{"formula": "Ga8CeK", "sg": "P4/mmm, #123", "xc": "DFT-r2SCAN", "mass per unit volume [g/cc]": 5.95, "atomization energy per atom [eV atom⁻¹]": 3.12, "DOS at the Fermi level [per eV per atom]": 0.193}
{"formula": "In2ZnS4", "sg": "Cmc2_1, #36", "xc": "DFT-PBE", "mass per unit volume [g/cc]": 4.26, "formation energy ΔE_cp relative to the most competing phases [meV per atom]": 110, "atomization energy per atom [eV atom⁻¹]": 3.10, "observed": "In2ZnS4 ((III)a layered polytype, R3m): density = 4.38 g/cm³"}